First-principles data

At the transition-state theory on HSE06-D3(BJ)//r2SCAN+rVV10 with a ωB97M-V cluster correction level, the reaction O-SiHCl2* + H2O → O-SiCl2(OH)* + H2 (co-reactant's ligand exchange; following O-H* + SiHCl3 → O-SiHCl2* + HCl; the grafted Si is bonded to one O of the surface) on (101) surface of α-cristobalite SiO$_2$ with 4.9 Q³ silanols per nm² (simulation cell of area 1.63 nm²) (remark: r2SCAN+rVV10 missed its lab check on barriers) shows a log10 reaction rate (s⁻¹ per free site, from the gas, 1 Torr, 100 °C) of -9.6, a log10 reaction rate (s⁻¹ per free site, from the gas, 1 Torr, 200 °C) of -7.5, a log10 reaction rate (s⁻¹ per free site, from the gas, 1 Torr, 300 °C) of -6.1, a log10 reaction rate (s⁻¹ per free site, from the gas, 1 Torr, 400 °C) of -5.1, a log10 of the rate constant (s⁻¹) for reaction from the adsorbed state at 100 °C of -7.5 and a log10 of the rate constant (s⁻¹) for reaction from the adsorbed state at 200 °C of -3.6.